r2SCAN ΔSCF on r2SCAN+rVV10 geometries predicts that a surface O atom (bonded to 3 Hf; 3.2 Å below the adsorbate-free surface's top heavy atom; one of 2 alike) beside intact adsorbed SiMe3(NMe2) on F-terminated m-HfO$_{2}$(-111) (18.3 F nm⁻²) (at a coverage of 0.76/nm²) (remark: its lab check passed, but had no case like this; the surface is metastable, as it has a lower form; a bond of the surface opens) has a core-level O 1s binding energy (from the vacuum level of the adsorbate-free surface, calibrated to one measured line) of 537.53 eV, a core-level O 1s binding-energy shift (relative to the substrate's own line) of -0.31 eV, an initial-state part of the O 1s shift (relative to the substrate's own line) of -0.34 eV and a final-state (screening) part of the O 1s shift (relative to the substrate's own line) of 0.03 eV.

HSE06 ΔSCF on r2SCAN+rVV10 geometries predicts that a surface O atom (bonded to Si; accepting an H bond from N, accepting an H bond from O; level with the adsorbate-free surface's top heavy atom) beside reacted Zr(NMe2)4 (turned into C8H26N4Zr (with H2 from the slab, on O)) on α-cristobalite SiO$_{2}$ (101) with silanol number α$_{OH}$ = 4.9 nm⁻² (single silanols) (at a coverage of 0.61/nm²) (remark: its lab check passed, but had no case like this; other products may be lower) has a core-level O 1s binding energy (from the vacuum level of the adsorbate-free surface, calibrated to one measured line) of 534.93 eV and a core-level O 1s binding-energy shift (relative to the substrate's own line) of -3.02 eV.

HSE06 ΔSCF on r2SCAN+rVV10 geometries predicts that a surface O atom (bonded to 2 Al, and to Si of the adsorbate; accepting an H bond from O; 0.1 Å above the adsorbate-free surface's top heavy atom) beside the adsorbed product of the step O-H* + SiH2(NHtBu)2 → O-SiH2(NHtBu)* + tBuNH2 on hydroxyl-covered (0001) face of alpha-Al$_{2}$O$_{3}$ bearing 15.3 bridged OH groups per square nanometre (at a coverage of 0.73/nm²) (remark: its lab check passed, but had no case like this; the product may have lower forms) has a core-level O 1s binding energy (from the vacuum level of the adsorbate-free surface, calibrated to one measured line) of 535.08 eV and a core-level O 1s binding-energy shift (relative to the substrate's own line) of 0.92 eV.

PBEsol ΔSCF on r2SCAN+rVV10 geometries gives an O atom (in ClMoO2; bonded to Mo, and to Zr of the surface; one of 2 alike) of the adsorbed product of the step O-H* + MoO2Cl2 → O-MoO2Cl* + HCl on monoclinic ZrO$_{2}$(-111) hydroxylated to 4.5 bridged OH groups/nm² (at a coverage of 0.75/nm²) (remark: its lab check passed, but had no case like this; the product may have lower forms) a core-level O 1s binding energy (from the vacuum level of the adsorbate-free surface, calibrated to one measured line) of 535.56 eV and a core-level O 1s binding-energy shift (relative to the substrate's own line) of 0.73 eV.

HSE06 ΔSCF on r2SCAN+rVV10 geometries gives a surface O atom (bonded to 2 Ga, and to Si of the adsorbate; 0.2 Å below the adsorbate-free surface's top heavy atom) beside intact adsorbed Si(OEt)4 on bare amorphous InGaZnO4 (coverage 0.86 per nm²) (remark: its lab check passed, but had no case like this; one small patch, and a learned potential made the glass; at best metastable, as a reacted form is lower) a core-level O 1s binding energy (from the vacuum level of the adsorbate-free surface, calibrated to one measured line) of 537.06 eV and a core-level O 1s binding-energy shift (relative to the substrate's own line) of 1.02 eV.

PBEsol ΔSCF on r2SCAN+rVV10 geometries gives a surface O atom (bonded to 2 Ti, and to Hf of the adsorbate; level with the adsorbate-free surface's top heavy atom; one of 2 alike) beside the adsorbed product of the step Hf(NMe2)4 → Hf(NMe2)3* + NMe2* on TiO$_{2}$(101) (anatase, clean surface) (at a coverage of 0.86/nm²) (remark: its lab check passed, but had no case like this; the product may have lower forms) a core-level O 1s binding energy (from the vacuum level of the adsorbate-free surface, calibrated to one measured line) of 535.71 eV and a core-level O 1s binding-energy shift (relative to the substrate's own line) of 0.04 eV.

PBEsol ΔSCF on r2SCAN geometries predicts that an O atom (bonded to 2 Hf at 1.97 to 2.01 Å with an angle of 140°; 4.3 Å into the monoclinic HfO2(010) from the electrode's outer plane) in a stack of TiN(001)/m-HfO$_{2}$(010)/TiN(001) stack (remark: atoms' shifts narrowly missed their lab check; one small model of the interface; the stack has a lower, rebuilt form; the oxide's binding energies are probably too high) has a core-level O 1s binding energy (from the Fermi level, calibrated to one measured line) of 530.88 eV.

RPBE ΔSCF on r2SCAN+rVV10 geometries gives a surface O atom (bonded to 3 Mo, and to Si of the adsorbate; 0.3 Å above the adsorbate-free surface's top heavy atom) beside reacted SiCl4 (split into Cl3Si (on O) and Cl (on Mo)) on p(2×1)-O/Mo(110) (0.5 ML, threefold hollow) (at a coverage of 0.89/nm²) (remark: its lab check passed, but had no case like this; other products may be lower) a core-level O 1s binding energy (from the Fermi level, calibrated to one measured line) of 531.87 eV.